| Formula | Space group | System | Method | Result |
|---|---|---|---|---|
| orthorhombic Fe2Sr2O5 | #57 | +1.6% uniaxial strain along [010], other dimensions held | SevenNet-0 (machine-learned potential) | energy relative to the unstrained cell 1.867 meV/atom; uniaxial stress, positive in tension 2.623 GPa |
| C15 PbAu2 | - | -1.5% biaxial strain in the (001) plane, other dimensions held | PET-OMat-S (machine-learned potential) | energy relative to the unstrained cell 5.742 meV/atom; mean in-plane stress, positive in tension -2.874 GPa |